First-principles data

Compound & Symmetry & Method & Incompressibility [GPa] \\
\hline
HfNiGe & F-43m & MACE-MPA-0 (machine-learned potential) & 151 \\
NaCl-type yttrium phosphide & - & PBE & 86 \\